Calculated properties

(2×2)-O_fcc/Ir(111) at θ_O = 0.25, surface Ir atom (bonded to 9 Ir, and to Se of the adsorbate; 1.2 Å below the adsorbate-free surface's top heavy atom) beside intact adsorbed H2Se, surface concentration Γ = 0.98 nm⁻² by r2SCAN on r2SCAN+rVV10 geometries => Bader charge of Ir (ground state) -0.06 e, Bader charge of Ir (with the core hole, counting its charge) -0.21 e